Computed values

With DFT-HSE06, we obtain for GaCr2RhO6 (C2/c) a computed VBM–CBM gap of 3.28 eV.
With DFT-HSE06, we obtain for Ge2SeS3 (P2/c) a computed VBM–CBM gap of 1.65 eV.
With DFT-r2SCAN, we obtain for MgNi8Pt19Ag6Au2 (P-3m1) a computed VBM–CBM gap of 0.00 eV.
With DD-r2SCANH with spin-orbit coupling, we obtain for Sr2HfO4 (P42/ncm) a computed VBM–CBM gap of 6.69 eV.